First-principles data

SrHgSiTe4 (I222) was studied in hybrid DFT (HSE06), where its theoretical energy band gap equals 0.80 eV. Within r2SCAN+rVV10, Na3ScI2Br4 (P2_1/c, monoclinic) is found to have a theoretical energy band gap of 3.09 eV. Within r2SCAN+rVV10, ordered Ba0.5Sr0.5S2 (P4/nbm, tetragonal) is found to have a theoretical energy band gap of 1.69 eV. Within hybrid DFT (HSE06), Tl2AgScF6 (P-4m2) is found to have a theoretical energy band gap of 3.67 eV.